Relaxed structures from a DFT study of these cases:
- the Σ11 (332)[1-10] symmetric tilt grain boundary in bcc Mo; pulled along its normal at 0 K with the lateral lattice held, 38-site bicrystal 4.5 Å across at its narrowest with boundaries 13 Å apart
- a perfect crystal of bcc Mo; pulled normal to (332) at 0 K with the lateral lattice held and no shear, in its smallest cell

They can include metastable forms, forms that only their symmetry keeps from distorting, and reference structures, such as a clean host or a free molecule. Many lattices were held, and may come from another functional. Learned potentials proposed many of the starting structures, and made any amorphous part.

A periodic cell (38 Mo atoms), relaxed in r2SCAN with the lattice held, which leaves a compressive stress of 0.2 GPa along z:
38
Lattice="4.4621 0 0 0 5.2323 0 0 0 26.0031" pbc="T T T"
Mo 4.461 1.109 0.66
Mo 2.229 4.932 0.974
Mo 0 3.47 1.879
Mo 2.23 2.037 2.464
Mo 4.461 0.59 3.164
Mo 2.23 4.411 3.798
Mo 4.461 2.977 4.505
Mo 2.23 1.553 5.158
Mo 4.461 0.121 5.832
Mo 2.23 3.926 6.507
Mo 4.46 2.498 7.183
Mo 2.229 1.066 7.856
Mo 4.46 4.874 8.509
Mo 2.229 3.44 9.217
Mo 4.46 2.028 9.851
Mo 2.229 0.582 10.55
Mo 4.46 4.381 11.136
Mo 2.228 2.919 12.039
Mo 4.459 1.509 12.355
Mo 4.457 4.124 13.661
Mo 2.225 0.301 13.975
Mo 4.455 1.763 14.881
Mo 2.225 3.196 15.466
Mo 4.456 4.643 16.165
Mo 2.224 0.822 16.799
Mo 4.455 2.256 17.507
Mo 2.224 3.681 18.16
Mo 4.455 5.113 18.834
Mo 2.224 1.308 19.509
Mo 4.455 2.736 20.184
Mo 2.224 4.167 20.858
Mo 4.455 0.36 21.511
Mo 2.224 1.794 22.218
Mo 4.455 3.206 22.853
Mo 2.223 4.652 23.552
Mo 4.454 0.853 24.137
Mo 2.225 2.315 25.042
Mo 4.455 3.725 25.356

A periodic cell (38 Mo atoms), relaxed in r2SCAN with the lattice held, which leaves a tensile stress of 9.4 GPa along z:
38
Lattice="4.4621 0 0 0 5.2323 0 0 0 26.7832" pbc="T T T"
Mo 4.458 1.105 0.679
Mo 2.227 4.937 1.069
Mo 4.457 3.468 1.941
Mo 2.226 2.038 2.568
Mo 4.458 0.593 3.264
Mo 2.227 4.413 3.932
Mo 4.458 2.976 4.646
Mo 2.227 1.549 5.318
Mo 4.458 0.118 6.014
Mo 2.227 3.92 6.702
Mo 4.458 2.489 7.391
Mo 2.227 1.058 8.087
Mo 4.458 4.863 8.759
Mo 2.227 3.426 9.473
Mo 4.458 2.014 10.141
Mo 2.227 0.569 10.837
Mo 4.459 4.37 11.462
Mo 2.227 2.9 12.34
Mo 4.459 1.501 12.726
Mo 4.458 4.121 14.07
Mo 2.227 0.289 14.459
Mo 4.459 1.759 15.333
Mo 2.228 3.189 15.959
Mo 4.459 4.634 16.656
Mo 2.228 0.814 17.324
Mo 4.459 2.251 18.038
Mo 2.228 3.679 18.709
Mo 4.46 5.11 19.405
Mo 2.228 1.308 20.094
Mo 4.46 2.739 20.783
Mo 2.229 4.17 21.479
Mo 4.46 0.365 22.15
Mo 2.229 1.802 22.864
Mo 4.46 3.214 23.533
Mo 2.229 4.659 24.229
Mo 4.46 0.859 24.853
Mo 2.229 2.327 25.731
Mo 4.461 3.726 26.117

A periodic cell (38 Mo atoms), relaxed in r2SCAN with the lattice held, which leaves a tensile stress of 16.9 GPa along z:
38
Lattice="4.4621 0 0 0 5.2323 0 0 0 27.5633" pbc="T T T"
Mo 4.46 1.122 0.702
Mo 2.228 4.963 1.167
Mo 4.459 3.483 2.011
Mo 2.228 2.052 2.671
Mo 4.459 0.61 3.37
Mo 2.228 4.429 4.067
Mo 4.459 2.989 4.789
Mo 2.228 1.558 5.477
Mo 4.459 0.129 6.196
Mo 2.228 3.928 6.896
Mo 4.459 2.494 7.595
Mo 2.228 1.065 8.315
Mo 4.459 4.867 9.002
Mo 2.228 3.426 9.724
Mo 4.459 2.014 10.421
Mo 2.228 0.571 11.12
Mo 4.459 4.372 11.781
Mo 2.229 2.893 12.625
Mo 4.46 1.501 13.089
Mo 0.001 4.116 14.484
Mo 2.232 0.276 14.947
Mo 0.001 1.755 15.792
Mo 2.232 3.186 16.453
Mo 0.001 4.629 17.152
Mo 2.232 0.809 17.848
Mo 0.001 2.25 18.571
Mo 2.232 3.68 19.258
Mo 0.001 5.11 19.977
Mo 2.232 1.311 20.677
Mo 0.001 2.745 21.377
Mo 2.232 4.174 22.096
Mo 0.001 0.372 22.784
Mo 2.232 1.813 23.506
Mo 0.001 3.226 24.202
Mo 2.232 4.669 24.902
Mo 0.001 0.867 25.562
Mo 2.232 2.347 26.406
Mo 0 3.738 26.871

A periodic cell (38 Mo atoms), relaxed in r2SCAN with the lattice held, which leaves a tensile stress of 22.6 GPa along z:
38
Lattice="4.4621 0 0 0 5.2323 0 0 0 28.3434" pbc="T T T"
Mo 0.001 1.136 0.735
Mo 2.232 4.981 1.275
Mo 0.001 3.49 2.091
Mo 2.232 2.058 2.777
Mo 0.001 0.617 3.49
Mo 2.232 4.436 4.207
Mo 0.001 2.989 4.938
Mo 2.232 1.558 5.639
Mo 0.001 0.128 6.378
Mo 2.232 3.926 7.088
Mo 0.001 2.491 7.798
Mo 2.232 1.061 8.536
Mo 0.001 4.863 9.239
Mo 2.232 3.415 9.969
Mo 0.001 2.002 10.686
Mo 2.232 0.561 11.4
Mo 0.001 4.36 12.084
Mo 2.232 2.868 12.902
Mo 0.001 1.483 13.441
Mo 0 4.108 14.907
Mo 2.231 0.263 15.447
Mo 0 1.753 16.262
Mo 2.231 3.184 16.949
Mo 0 4.626 17.661
Mo 2.231 0.806 18.378
Mo 0 2.253 19.11
Mo 2.231 3.683 19.811
Mo 0 5.113 20.55
Mo 2.231 1.315 21.259
Mo 0 2.75 21.969
Mo 2.231 4.179 22.708
Mo 0 0.378 23.409
Mo 2.231 1.824 24.14
Mo 0 3.237 24.858
Mo 2.231 4.678 25.57
Mo 0 0.878 26.255
Mo 2.231 2.369 27.072
Mo 0 3.754 27.612

A periodic cell (38 Mo atoms), relaxed in r2SCAN with the lattice held, which leaves a tensile stress of 26.3 GPa along z:
38
Lattice="4.4621 0 0 0 5.2323 0 0 0 29.1235" pbc="T T T"
Mo 0.004 1.15 0.787
Mo 2.236 5.009 1.427
Mo 0.004 3.497 2.198
Mo 2.235 2.067 2.893
Mo 0.004 0.629 3.638
Mo 2.235 4.452 4.364
Mo 0.004 2.993 5.097
Mo 2.235 1.566 5.812
Mo 0.004 0.134 6.565
Mo 2.235 3.93 7.282
Mo 0.004 2.494 7.999
Mo 2.235 1.063 8.752
Mo 0.004 4.868 9.466
Mo 2.235 3.409 10.2
Mo 0.004 1.999 10.927
Mo 2.235 0.561 11.671
Mo 0.004 4.364 12.366
Mo 2.236 2.852 13.139
Mo 0.004 1.478 13.777
Mo 0.004 4.084 15.347
Mo 2.235 0.225 15.986
Mo 0.004 1.738 16.759
Mo 2.235 3.169 17.453
Mo 0.004 4.607 18.199
Mo 2.235 0.785 18.925
Mo 0.004 2.244 19.658
Mo 2.235 3.672 20.373
Mo 0.004 5.103 21.126
Mo 2.235 1.308 21.842
Mo 0.004 2.744 22.559
Mo 2.235 4.176 23.313
Mo 0.004 0.371 24.027
Mo 2.235 1.83 24.761
Mo 0.004 3.24 25.487
Mo 2.235 4.679 26.232
Mo 0.004 0.876 26.926
Mo 2.236 2.39 27.698
Mo 0.004 3.763 28.339

A periodic cell (38 Mo atoms), relaxed in r2SCAN with the lattice held, which leaves a tensile stress of 27.3 GPa along z:
38
Lattice="4.4621 0 0 0 5.2323 0 0 0 29.5136" pbc="T T T"
Mo 0.005 1.152 0.839
Mo 2.235 5.025 1.541
Mo 0.005 3.494 2.271
Mo 2.235 2.072 2.966
Mo 0.004 0.636 3.735
Mo 2.235 4.461 4.455
Mo 0.004 2.993 5.188
Mo 2.235 1.571 5.909
Mo 0.004 0.136 6.665
Mo 2.235 3.932 7.384
Mo 0.004 2.495 8.103
Mo 2.235 1.061 8.859
Mo 0.004 4.87 9.58
Mo 2.235 3.403 10.312
Mo 0.004 1.996 11.034
Mo 2.235 0.559 11.801
Mo 0.004 4.369 12.496
Mo 2.235 2.839 13.231
Mo 0.004 1.479 13.93
Mo 0.005 4.086 15.588
Mo 2.236 0.213 16.287
Mo 0.005 1.742 17.022
Mo 2.236 3.166 17.716
Mo 0.005 4.602 18.484
Mo 2.236 0.777 19.206
Mo 0.005 2.244 19.938
Mo 2.236 3.667 20.659
Mo 0.005 5.1 21.415
Mo 2.236 1.305 22.134
Mo 0.005 2.742 22.853
Mo 2.236 4.176 23.609
Mo 0.005 0.366 24.33
Mo 2.236 1.834 25.063
Mo 0.005 3.24 25.783
Mo 2.236 4.677 26.552
Mo 0.005 0.866 27.246
Mo 2.236 2.397 27.977
Mo 0.005 3.755 28.681

A periodic cell (38 Mo atoms), relaxed in r2SCAN with the lattice held, which leaves a tensile stress of 27.3 GPa along z:
38
Lattice="4.4621 0 0 0 5.2323 0 0 0 29.7086" pbc="T T T"
Mo 0.007 1.145 0.874
Mo 2.237 5.026 1.598
Mo 0.007 3.483 2.306
Mo 2.237 2.067 3
Mo 0.007 0.631 3.781
Mo 2.238 4.458 4.496
Mo 0.006 2.987 5.227
Mo 2.238 1.566 5.952
Mo 0.006 0.131 6.707
Mo 2.237 3.926 7.427
Mo 0.006 2.489 8.146
Mo 2.237 1.053 8.901
Mo 0.006 4.866 9.625
Mo 2.238 3.394 10.358
Mo 0.007 1.989 11.072
Mo 2.238 0.552 11.852
Mo 0.006 4.37 12.546
Mo 2.238 2.828 13.253
Mo 0.006 1.477 13.979
Mo 0.007 4.086 15.732
Mo 2.236 0.205 16.457
Mo 0.006 1.748 17.164
Mo 2.237 3.163 17.858
Mo 0.006 4.599 18.639
Mo 2.237 0.772 19.353
Mo 0.006 2.244 20.086
Mo 2.237 3.663 20.81
Mo 0.006 5.099 21.565
Mo 2.237 1.304 22.284
Mo 0.006 2.741 23.004
Mo 2.237 4.177 23.759
Mo 0.006 0.364 24.483
Mo 2.237 1.835 25.215
Mo 0.006 3.241 25.93
Mo 2.237 4.677 26.709
Mo 0.006 0.861 27.403
Mo 2.236 2.401 28.112
Mo 0.007 3.753 28.837

A periodic cell (38 Mo atoms), relaxed in PBEsol with the lattice held, which leaves a compressive stress of 0.1 GPa along z:
38
Lattice="4.4291 0 0 0 5.1936 0 0 0 25.811" pbc="T T T"
Mo 4.426 1.098 0.646
Mo 2.211 4.865 0.957
Mo 4.423 3.442 1.857
Mo 2.209 2.007 2.432
Mo 4.424 0.579 3.132
Mo 2.209 4.37 3.76
Mo 4.424 2.945 4.461
Mo 2.209 1.532 5.114
Mo 4.424 0.11 5.779
Mo 2.209 3.887 6.451
Mo 4.423 2.471 7.123
Mo 2.209 1.049 7.789
Mo 4.424 4.83 8.44
Mo 2.209 3.404 9.143
Mo 4.424 2.002 9.77
Mo 2.209 0.575 10.471
Mo 4.423 4.331 11.042
Mo 2.211 2.908 11.954
Mo 4.426 1.486 12.256
Mo 0.003 4.09 13.551
Mo 2.218 0.322 13.862
Mo 0.006 1.746 14.763
Mo 2.22 3.181 15.338
Mo 0.005 4.609 16.038
Mo 2.22 0.818 16.666
Mo 0.005 2.243 17.367
Mo 2.22 3.657 18.019
Mo 0.005 5.078 18.685
Mo 2.22 1.301 19.357
Mo 0.006 2.717 20.029
Mo 2.22 4.139 20.695
Mo 0.006 0.359 21.346
Mo 2.221 1.784 22.048
Mo 0.005 3.187 22.676
Mo 2.221 4.614 23.377
Mo 0.007 0.858 23.947
Mo 2.219 2.28 24.86
Mo 0.004 3.702 25.161

A periodic cell (38 Mo atoms), relaxed in PBEsol with the lattice held, which leaves a tensile stress of 9.7 GPa along z:
38
Lattice="4.4291 0 0 0 5.1936 0 0 0 26.5853" pbc="T T T"
Mo 4.419 1.101 0.665
Mo 2.204 4.879 1.044
Mo 4.417 3.449 1.919
Mo 2.203 2.018 2.537
Mo 4.418 0.59 3.23
Mo 2.203 4.379 3.894
Mo 4.418 2.954 4.601
Mo 2.203 1.536 5.271
Mo 4.417 0.117 5.96
Mo 2.203 3.891 6.645
Mo 4.418 2.471 7.33
Mo 2.203 1.052 8.02
Mo 4.418 4.827 8.689
Mo 2.203 3.402 9.397
Mo 4.418 1.998 10.061
Mo 2.203 0.571 10.754
Mo 4.418 4.331 11.369
Mo 2.204 2.902 12.25
Mo 4.419 1.489 12.624
Mo 4.425 4.09 13.958
Mo 2.21 0.311 14.335
Mo 4.426 1.742 15.212
Mo 2.211 3.174 15.829
Mo 4.426 4.602 16.522
Mo 2.212 0.812 17.186
Mo 4.426 2.238 17.894
Mo 2.211 3.656 18.563
Mo 4.426 5.075 19.253
Mo 2.211 1.302 19.938
Mo 4.426 2.722 20.623
Mo 2.211 4.141 21.313
Mo 4.426 0.365 21.981
Mo 2.211 1.791 22.689
Mo 4.425 3.195 23.353
Mo 2.211 4.623 24.047
Mo 4.426 0.862 24.661
Mo 2.21 2.292 25.544
Mo 4.424 3.705 25.917

A periodic cell (38 Mo atoms), relaxed in PBEsol with the lattice held, which leaves a tensile stress of 17.5 GPa along z:
38
Lattice="4.4291 0 0 0 5.1936 0 0 0 27.3596" pbc="T T T"
Mo 4.421 1.105 0.691
Mo 2.207 4.892 1.141
Mo 4.42 3.454 1.991
Mo 2.206 2.025 2.645
Mo 4.42 0.596 3.336
Mo 2.205 4.384 4.03
Mo 4.42 2.957 4.748
Mo 2.205 1.535 5.43
Mo 4.42 0.117 6.145
Mo 2.205 3.887 6.841
Mo 4.42 2.464 7.537
Mo 2.205 1.046 8.251
Mo 4.42 4.818 8.934
Mo 2.205 3.391 9.652
Mo 4.42 1.985 10.346
Mo 2.205 0.557 11.037
Mo 4.42 4.321 11.691
Mo 2.206 2.883 12.543
Mo 4.421 1.478 12.991
Mo 4.423 4.079 14.37
Mo 2.209 0.293 14.819
Mo 4.425 1.73 15.669
Mo 2.209 3.16 16.325
Mo 4.424 4.588 17.015
Mo 2.21 0.8 17.709
Mo 4.424 2.226 18.427
Mo 2.21 3.649 19.11
Mo 4.425 5.066 19.824
Mo 2.21 1.296 20.52
Mo 4.424 2.718 21.216
Mo 2.21 4.136 21.931
Mo 4.424 0.365 22.613
Mo 2.21 1.792 23.332
Mo 4.425 3.197 24.026
Mo 2.21 4.625 24.716
Mo 4.424 0.861 25.37
Mo 2.21 2.298 26.221
Mo 4.424 3.704 26.671

A periodic cell (38 Mo atoms), relaxed in PBEsol with the lattice held, which leaves a tensile stress of 23.5 GPa along z:
38
Lattice="4.4291 0 0 0 5.1936 0 0 0 28.134" pbc="T T T"
Mo 4.42 1.116 0.718
Mo 2.205 4.909 1.239
Mo 4.42 3.463 2.068
Mo 2.205 2.034 2.75
Mo 4.42 0.605 3.447
Mo 2.205 4.392 4.165
Mo 4.42 2.962 4.894
Mo 2.206 1.538 5.589
Mo 4.42 0.121 6.325
Mo 2.205 3.89 7.031
Mo 4.42 2.465 7.738
Mo 2.205 1.048 8.474
Mo 4.42 4.817 9.167
Mo 2.205 3.387 9.897
Mo 4.42 1.981 10.616
Mo 2.205 0.551 11.312
Mo 4.42 4.318 11.996
Mo 2.205 2.872 12.823
Mo 4.42 1.469 13.343
Mo 4.421 4.057 14.784
Mo 2.207 0.264 15.306
Mo 4.421 1.711 16.134
Mo 2.207 3.141 16.816
Mo 4.421 4.569 17.514
Mo 2.206 0.782 18.232
Mo 4.421 2.213 18.961
Mo 2.206 3.637 19.655
Mo 4.421 5.055 20.392
Mo 2.206 1.285 21.098
Mo 4.421 2.71 21.805
Mo 2.206 4.128 22.541
Mo 4.421 0.358 23.235
Mo 2.206 1.788 23.964
Mo 4.421 3.195 24.682
Mo 2.207 4.624 25.379
Mo 4.421 0.859 26.063
Mo 2.207 2.304 26.89
Mo 4.421 3.707 27.411

A periodic cell (38 Mo atoms), relaxed in PBEsol with the lattice held, which leaves a tensile stress of 27.8 GPa along z:
38
Lattice="4.4291 0 0 0 5.1936 0 0 0 28.9083" pbc="T T T"
Mo 4.424 1.132 0.757
Mo 2.208 4.933 1.365
Mo 4.423 3.472 2.163
Mo 2.208 2.042 2.859
Mo 4.423 0.616 3.58
Mo 2.208 4.403 4.312
Mo 4.423 2.966 5.048
Mo 2.208 1.542 5.754
Mo 4.423 0.123 6.506
Mo 2.208 3.891 7.222
Mo 4.422 2.466 7.938
Mo 2.208 1.047 8.69
Mo 4.422 4.817 9.396
Mo 2.208 3.38 10.132
Mo 4.422 1.973 10.864
Mo 2.208 0.547 11.584
Mo 4.422 4.312 12.281
Mo 2.208 2.849 13.077
Mo 4.423 1.456 13.687
Mo 4.423 4.046 15.21
Mo 2.208 0.244 15.821
Mo 4.423 1.706 16.618
Mo 2.208 3.137 17.313
Mo 4.423 4.562 18.035
Mo 2.209 0.775 18.767
Mo 4.423 2.212 19.503
Mo 2.209 3.636 20.209
Mo 4.423 5.055 20.962
Mo 2.209 1.287 21.677
Mo 4.423 2.712 22.393
Mo 2.209 4.131 23.145
Mo 4.424 0.361 23.851
Mo 2.209 1.798 24.587
Mo 4.424 3.205 25.32
Mo 2.209 4.631 26.039
Mo 4.424 0.867 26.737
Mo 2.21 2.328 27.534
Mo 4.424 3.722 28.142

A periodic cell (38 Mo atoms), relaxed in PBEsol with the lattice held, which leaves a tensile stress of 29.9 GPa along z:
38
Lattice="4.4291 0 0 0 5.1936 0 0 0 29.6826" pbc="T T T"
Mo 4.424 1.125 0.837
Mo 2.21 4.952 1.558
Mo 4.424 3.454 2.29
Mo 2.21 2.034 2.984
Mo 4.424 0.612 3.749
Mo 2.209 4.403 4.475
Mo 4.424 2.953 5.209
Mo 2.21 1.536 5.929
Mo 4.424 0.112 6.685
Mo 2.21 3.88 7.408
Mo 4.424 2.454 8.13
Mo 2.21 1.029 8.887
Mo 4.424 4.807 9.607
Mo 2.209 3.356 10.341
Mo 4.424 1.954 11.066
Mo 2.209 0.532 11.833
Mo 4.424 4.306 12.526
Mo 2.209 2.806 13.255
Mo 4.424 1.442 13.978
Mo 4.423 4.048 15.686
Mo 2.21 0.221 16.409
Mo 4.424 1.72 17.137
Mo 2.21 3.141 17.831
Mo 4.424 4.563 18.598
Mo 2.21 0.771 19.324
Mo 4.424 2.221 20.058
Mo 2.209 3.638 20.777
Mo 4.424 5.062 21.534
Mo 2.209 1.294 22.257
Mo 4.424 2.72 22.979
Mo 2.209 4.145 23.735
Mo 4.424 0.368 24.455
Mo 2.209 1.817 25.188
Mo 4.424 3.22 25.915
Mo 2.209 4.641 26.681
Mo 4.424 0.869 27.375
Mo 2.209 2.367 28.106
Mo 4.425 3.734 28.826

A periodic cell (38 Mo atoms), relaxed in RPBE with the lattice held, which leaves a compressive stress of 0.5 GPa along z:
38
Lattice="4.4933 0 0 0 5.2689 0 0 0 26.1849" pbc="T T T"
Mo 4.488 1.112 0.661
Mo 2.241 4.953 0.983
Mo 4.486 3.494 1.893
Mo 2.24 2.043 2.477
Mo 4.486 0.593 3.185
Mo 2.24 4.44 3.821
Mo 4.486 2.995 4.534
Mo 2.24 1.561 5.19
Mo 4.486 0.12 5.869
Mo 2.239 3.951 6.549
Mo 4.486 2.514 7.228
Mo 2.24 1.073 7.907
Mo 4.486 4.907 8.564
Mo 2.24 3.463 9.276
Mo 4.487 2.04 9.913
Mo 2.24 0.59 10.62
Mo 4.486 4.41 11.207
Mo 2.242 2.949 12.106
Mo 4.488 1.518 12.438
Mo 0 4.141 13.754
Mo 2.247 0.299 14.071
Mo 0.003 1.759 14.988
Mo 2.249 3.212 15.569
Mo 0.002 4.662 16.277
Mo 2.25 0.816 16.913
Mo 0.002 2.26 17.627
Mo 2.249 3.695 18.282
Mo 0.003 5.137 18.962
Mo 2.249 1.306 19.641
Mo 0.003 2.743 20.321
Mo 2.25 4.185 20.999
Mo 0.003 0.351 21.656
Mo 2.25 1.795 22.369
Mo 0.003 3.218 23.005
Mo 2.25 4.669 23.712
Mo 0.004 0.85 24.299
Mo 2.249 2.311 25.203
Mo 0.002 3.741 25.529

A periodic cell (38 Mo atoms), relaxed in RPBE with the lattice held, which leaves a tensile stress of 8.3 GPa along z:
38
Lattice="4.4933 0 0 0 5.2689 0 0 0 26.9704" pbc="T T T"
Mo 4.488 1.112 0.681
Mo 2.242 4.963 1.075
Mo 4.487 3.496 1.957
Mo 2.241 2.048 2.583
Mo 4.488 0.599 3.284
Mo 2.241 4.444 3.957
Mo 4.487 2.998 4.676
Mo 2.241 1.559 5.35
Mo 4.487 0.119 6.053
Mo 2.24 3.948 6.745
Mo 4.487 2.507 7.438
Mo 2.24 1.067 8.14
Mo 4.487 4.898 8.815
Mo 2.24 3.452 9.534
Mo 4.487 2.028 10.206
Mo 2.24 0.579 10.907
Mo 4.486 4.401 11.535
Mo 2.24 2.933 12.413
Mo 4.487 1.513 12.809
Mo 4.49 4.146 14.166
Mo 2.243 0.296 14.561
Mo 4.491 1.763 15.441
Mo 2.244 3.21 16.068
Mo 4.49 4.659 16.769
Mo 2.244 0.814 17.442
Mo 4.49 2.26 18.16
Mo 2.244 3.698 18.835
Mo 4.491 5.137 19.537
Mo 2.244 1.309 20.23
Mo 4.491 2.749 20.923
Mo 2.244 4.189 21.625
Mo 4.49 0.358 22.3
Mo 2.244 1.804 23.019
Mo 4.49 3.227 23.691
Mo 2.244 4.677 24.392
Mo 4.49 0.854 25.02
Mo 2.243 2.321 25.896
Mo 4.49 3.741 26.294

A periodic cell (38 Mo atoms), relaxed in RPBE with the lattice held, which leaves a tensile stress of 15.2 GPa along z:
38
Lattice="4.4933 0 0 0 5.2689 0 0 0 27.756" pbc="T T T"
Mo 0 1.115 0.703
Mo 2.246 4.972 1.175
Mo 4.492 3.497 2.024
Mo 2.246 2.052 2.688
Mo 4.492 0.603 3.39
Mo 2.246 4.447 4.091
Mo 4.493 2.998 4.82
Mo 2.246 1.557 5.509
Mo 4.492 0.119 6.235
Mo 2.246 3.944 6.939
Mo 4.492 2.501 7.643
Mo 2.246 1.062 8.369
Mo 4.492 4.89 9.058
Mo 2.246 3.441 9.787
Mo 4.492 2.016 10.489
Mo 2.246 0.567 11.191
Mo 4.492 4.391 11.854
Mo 2.246 2.915 12.704
Mo 4.492 1.504 13.174
Mo 0 4.137 14.582
Mo 2.246 0.28 15.052
Mo 0 1.755 15.902
Mo 2.246 3.201 16.565
Mo 0 4.65 17.268
Mo 2.246 0.806 17.969
Mo 0 2.254 18.697
Mo 2.247 3.696 19.386
Mo 0 5.134 20.113
Mo 2.246 1.309 20.817
Mo 0 2.753 21.521
Mo 2.247 4.191 22.247
Mo 0 0.364 22.937
Mo 2.246 1.813 23.664
Mo 0 3.237 24.366
Mo 2.246 4.686 25.069
Mo 0 0.863 25.731
Mo 2.246 2.339 26.581
Mo 4.493 3.75 27.052

A periodic cell (38 Mo atoms), relaxed in RPBE with the lattice held, which leaves a tensile stress of 20.5 GPa along z:
38
Lattice="4.4933 0 0 0 5.2689 0 0 0 28.5415" pbc="T T T"
Mo 4.489 1.129 0.737
Mo 2.242 4.991 1.281
Mo 4.489 3.506 2.106
Mo 2.242 2.06 2.796
Mo 4.489 0.611 3.509
Mo 2.242 4.456 4.234
Mo 4.489 3.002 4.971
Mo 2.242 1.559 5.674
Mo 4.489 0.121 6.422
Mo 2.242 3.945 7.135
Mo 4.489 2.5 7.849
Mo 2.243 1.062 8.597
Mo 4.49 4.888 9.299
Mo 2.243 3.434 10.037
Mo 4.49 2.01 10.762
Mo 2.243 0.562 11.476
Mo 4.489 4.385 12.164
Mo 2.243 2.898 12.989
Mo 4.491 1.493 13.533
Mo 4.492 4.13 15.009
Mo 2.246 0.268 15.553
Mo 4.492 1.753 16.378
Mo 2.246 3.198 17.067
Mo 4.493 4.646 17.78
Mo 2.246 0.802 18.505
Mo 4.493 2.256 19.242
Mo 2.246 3.698 19.945
Mo 4.492 5.137 20.692
Mo 2.245 1.313 21.407
Mo 4.492 2.758 22.12
Mo 2.246 4.196 22.868
Mo 4.492 0.37 23.571
Mo 2.245 1.823 24.308
Mo 4.492 3.248 25.033
Mo 2.245 4.696 25.746
Mo 4.492 0.873 26.434
Mo 2.245 2.358 27.26
Mo 4.491 3.764 27.804

A periodic cell (38 Mo atoms), relaxed in RPBE with the lattice held, which leaves a tensile stress of 24.0 GPa along z:
38
Lattice="4.4933 0 0 0 5.2689 0 0 0 29.3271" pbc="T T T"
Mo 4.488 1.146 0.787
Mo 2.242 5.022 1.429
Mo 4.488 3.514 2.213
Mo 2.242 2.07 2.909
Mo 4.489 0.625 3.655
Mo 2.242 4.472 4.39
Mo 4.489 3.007 5.129
Mo 2.242 1.567 5.846
Mo 4.489 0.127 6.608
Mo 2.242 3.95 7.33
Mo 4.489 2.504 8.051
Mo 2.242 1.064 8.813
Mo 4.489 4.893 9.529
Mo 2.242 3.428 10.27
Mo 4.489 2.006 11.004
Mo 2.242 0.561 11.749
Mo 4.489 4.386 12.446
Mo 2.243 2.877 13.23
Mo 4.489 1.485 13.872
Mo 4.489 4.117 15.451
Mo 2.243 0.24 16.094
Mo 4.489 1.75 16.877
Mo 2.243 3.194 17.573
Mo 4.489 4.638 18.319
Mo 2.243 0.792 19.054
Mo 4.489 2.257 19.794
Mo 2.243 3.697 20.51
Mo 4.489 5.137 21.272
Mo 2.243 1.314 21.994
Mo 4.489 2.761 22.716
Mo 2.242 4.201 23.478
Mo 4.489 0.372 24.194
Mo 2.242 1.837 24.934
Mo 4.489 3.26 25.669
Mo 2.242 4.704 26.414
Mo 4.489 0.88 27.111
Mo 2.242 2.389 27.895
Mo 4.489 3.782 28.536

A periodic cell (38 Mo atoms), relaxed in RPBE with the lattice held, which leaves a tensile stress of 24.9 GPa along z:
38
Lattice="4.4933 0 0 0 5.2689 0 0 0 29.7199" pbc="T T T"
Mo 0.001 1.152 0.835
Mo 2.247 5.042 1.536
Mo 0.001 3.514 2.285
Mo 2.247 2.075 2.979
Mo 0 0.633 3.749
Mo 2.247 4.483 4.481
Mo 0 3.01 5.218
Mo 2.247 1.575 5.943
Mo 0 0.132 6.707
Mo 2.247 3.954 7.431
Mo 0 2.508 8.156
Mo 2.247 1.065 8.92
Mo 0 4.899 9.643
Mo 2.247 3.425 10.382
Mo 0 2.007 11.112
Mo 2.247 0.564 11.882
Mo 0 4.396 12.577
Mo 2.247 2.867 13.323
Mo 0 1.489 14.025
Mo 0 4.112 15.7
Mo 2.246 0.221 16.402
Mo 4.493 1.751 17.147
Mo 2.246 3.189 17.841
Mo 4.492 4.631 18.613
Mo 2.246 0.781 19.343
Mo 0 2.255 20.081
Mo 2.246 3.69 20.805
Mo 0 5.133 21.57
Mo 2.246 1.311 22.294
Mo 4.492 2.758 23.018
Mo 2.247 4.2 23.783
Mo 4.492 0.366 24.507
Mo 2.246 1.84 25.245
Mo 4.492 3.259 25.975
Mo 2.245 4.701 26.746
Mo 4.492 0.87 27.44
Mo 2.246 2.4 28.189
Mo 4.492 3.778 28.889

A periodic cell (38 Mo atoms), relaxed in RPBE with the lattice held, which leaves a tensile stress of 25.0 GPa along z:
38
Lattice="4.4933 0 0 0 5.2689 0 0 0 29.9162" pbc="T T T"
Mo 4.491 1.149 0.881
Mo 2.245 5.048 1.605
Mo 4.491 3.506 2.328
Mo 2.244 2.074 3.022
Mo 4.491 0.633 3.805
Mo 2.244 4.485 4.529
Mo 4.491 3.007 5.265
Mo 2.244 1.575 5.993
Mo 4.491 0.131 6.756
Mo 2.244 3.953 7.481
Mo 4.49 2.506 8.205
Mo 2.243 1.061 8.968
Mo 4.49 4.899 9.696
Mo 2.243 3.421 10.433
Mo 4.489 2.004 11.156
Mo 2.243 0.562 11.94
Mo 4.49 4.4 12.634
Mo 2.241 2.855 13.353
Mo 4.49 1.486 14.078
Mo 4.49 4.121 15.851
Mo 2.244 0.223 16.574
Mo 4.491 1.767 17.294
Mo 2.243 3.198 17.989
Mo 4.491 4.64 18.771
Mo 2.244 0.788 19.497
Mo 4.491 2.266 20.233
Mo 2.244 3.698 20.959
Mo 4.491 5.142 21.724
Mo 2.244 1.32 22.448
Mo 4.491 2.768 23.172
Mo 2.244 4.211 23.937
Mo 4.491 0.375 24.663
Mo 2.245 1.852 25.399
Mo 4.491 3.269 26.125
Mo 2.245 4.711 26.906
Mo 4.492 0.875 27.599
Mo 2.244 2.417 28.324
Mo 4.492 3.788 29.046

A periodic cell (1 Mo atom), relaxed in r2SCAN with the lattice held, which leaves a tensile stress of 0.1 GPa along z:
1
Lattice="-2.2311 -1.427 0.6727 2.2311 -1.427 0.6727 0 2.3783 1.3454" pbc="T T T"
Mo 0 0 0

A periodic cell (1 Mo atom), relaxed in r2SCAN with the lattice held, which leaves a tensile stress of 11.2 GPa along z:
1
Lattice="-2.2311 -1.427 0.6929 2.2311 -1.427 0.6929 0 2.3783 1.3857" pbc="T T T"
Mo 0 0 0

A periodic cell (1 Mo atom), relaxed in r2SCAN with the lattice held, which leaves a tensile stress of 19.9 GPa along z:
1
Lattice="-2.2311 -1.427 0.713 2.2311 -1.427 0.713 0 2.3783 1.4261" pbc="T T T"
Mo 0 0 0

A periodic cell (1 Mo atom), relaxed in r2SCAN with the lattice held, which leaves a tensile stress of 26.6 GPa along z:
1
Lattice="-2.2311 -1.427 0.7332 2.2311 -1.427 0.7332 0 2.3783 1.4665" pbc="T T T"
Mo 0 0 0

A periodic cell (1 Mo atom), relaxed in r2SCAN with the lattice held, which leaves a tensile stress of 31.7 GPa along z:
1
Lattice="-2.2311 -1.427 0.7534 2.2311 -1.427 0.7534 0 2.3783 1.5068" pbc="T T T"
Mo 0 0 0
